DFT results

With scalar-relativistic LDA, we obtain for an isolated pair of neutral Rh and Hg atoms (lowest electronic state found, relative to the separate atoms) (remark: not checked against measurements) an interatomic potential at 0.4 Å of 8050.6 eV, an interatomic potential at 0.45 Å of 5602.8 eV, an interatomic potential at 0.5 Å of 4011.2 eV, an interatomic potential at 0.6 Å of 2207.4 eV, an interatomic potential at 0.7 Å of 1271.7 eV and an interatomic potential at 0.8 Å of 745.2 eV.

Calculations on the reaction O-H* + MoO2Cl2 → O-MoO2Cl* + HCl at a full inhibitor layer of butyltrihydroxysilane (bound by Si(nBu)(OH)3 + H* → SiC4H11O2* + H2O; 2.8 per nm²), less one molecule per cell, on amorphous SiO2 with 4.1 OH/nm² (in-plane cell area 1.45 nm²) with ωB97M-V//r2SCAN+rVV10 (remark: not checked against measurements; one patch of a glass that a learned potential made; the slab has a lower form) yield a ΔE‡ relative to the separated reactants of -0.47 eV, an activation barrier from the adsorbed state of 0.58 eV, an E(adsorbed products) − E(separated reactants) of -0.99 eV and a ΔE_r for non-interacting reactants going to non-interacting products of -0.57 eV.

Calculations on amorphous indium gallium oxide (3:1 In:Ga) with one O replaced by N (O site, originally CN = 4 with r(O–In) = 2.15, 2.16, 2.17, 2.21 Å) with HSE06 (remark: a learned potential made the glass; not checked against measurements, and a related check on crystals missed; one site in one model; includes a lasting rearrangement of the glass) yield an ε(+/−) − E_v of 1.15 eV.

Calculations on wurtzite Al0.83Sc0.17N with La on 8.33% of the cation sites (stress-free, one quasi-random Al36Sc8La4N48 cell) with HSE06 yield an ε_⊥^S (static, E ⊥ c) of 10.05 and a static dielectric constant parallel to c at constant strain, ε_∥^S of 13.17.

Calculations on polar orthorhombic ZrO2 (space group Pca2_1) with 6.25% of the cations replaced by La and 6.25% by Ta ((001) film, +2% epitaxial strain, one Zr28La2Ta2O64 SQS supercell) with r2SCAN+rVV10 yield an effective coordination number around La of 6.9, an average bond length l_av of La of 2.398 Å, an effective coordination number around Zr of 6.5, an average bond length l_av of Zr of 2.154 Å, an effective coordination number around Ta of 6.0 and an average bond length l_av of Ta of 2.033 Å.

With r2SCAN+rVV10, we obtain for CF4 adsorbate on the clean (110) surface of molybdenum (non-dissociative adsorption, θ = 0.89 nm⁻²) a net charge of the adsorbed species by Bader partitioning of -0.06 e and a change in surface work function due to the adsorbate of -0.16 eV.

With transition-state theory on rev-vdW-DF2//r2SCAN+rVV10, we obtain for the reaction AsH2C(CH3)3(g) → AsHC(CH3)3* + H* (dissociative adsorption; AsHC(CH3)3 goes to the Si atom and H to the Ge atom) at the two atoms of one dimer (bare Si and bare Ge) on 2×1 reconstruction of the clean Si(001) surface (in-plane supercell area 2.36 nm²) (remark: r2SCAN+rVV10 missed its lab check on barriers) a log10 of the surface reaction rate constant in s⁻¹, starting from the adsorbed state, at 400 °C of 8.0, a log10 of the surface reaction rate constant in s⁻¹, starting from the adsorbed state, at 600 °C of 9.1, a log10 of the surface reaction rate constant in s⁻¹, starting from the adsorbed state, at 800 °C of 9.8 and a log10 of the surface reaction rate constant in s⁻¹, starting from the adsorbed state, at 1000 °C of 10.3.

Calculations on a surface Ru atom (bonded to H, 6 Al and 4 Ru, and to Si of the adsorbate; 0.1 Å above the adsorbate-free surface's top heavy atom; one of 2 alike) beside reacted SiH2(NMe2)2 (split into C4H12N2Si (on Al and Ru) and 2 × H (on Ru)) on bare RuAl(110) (coverage 1.00 per nm²) with r2SCAN+rVV10 (remark: other products may be lower) yield a Ru–H bond length of 1.76 Å, a smallest bonded Ru–Al distance of 2.56 Å, a longest Ru–Al bond length of 2.66 Å, a smallest bond length d(Ru–Ru) of 2.89 Å, a Ru-Ru bond length (max) of 3.02 Å and a length of the Ru-Si bond to the adsorbed species of 2.35 Å.

Calculations on N at the coincidence interface of Cu(111) with N-terminated WC-type TaN(0001) (most stable site, one solute atom per 0.66 nm², matched at 4:3 surface cells, rotated by 30°, TaN strained by -0.6% and -0.6%) with r2SCAN (remark: an idealized interface, with no sites tried inside the TaN) yield a nearest Cu neighbour distance from the N solute of 1.93 Å, a Bader charge on the N solute atom of -1.25 e and a Voronoi volume of the N solute of 7.2 Å³.

Calculations on bond cleavage in isolated PtBr2(CO)2⁻ giving PtBr2(CO)⁻ + CO with ωB97M-V//ωB97X-D3(BJ) (remark: not checked against measurements) yield a dissociation energy (T = 0 K) of 0.46 eV.

With HSE06, we obtain for Hf on Nb's site in ferroelectric LiNbO3 (R3c) (remark: spin-orbit coupling matters here, and is left out; less sure for a partly filled d or f shell; the host's gap is unsure) an ε(3+/−) − E_v of 1.22 eV and an E_c − ε(3+/−) of 4.01 eV.

With r2SCAN, we obtain for an O atom (bonded to 1 In and 2 Zn; 3.43 Å from the defect) at interstitial H (charge +1; as a hydroxyl; nearest metals In at 2.5 Å, Ga at 2.5 Å, Zn at 2.5 Å, In at 2.5 Å and In at 3.0 Å) in amorphous-phase InGaZnO4 (remark: such values missed their lab check; a learned potential made the glass) a C_Q(¹⁷O) of 4.78 MHz and an EFG asymmetry parameter η of 0.33.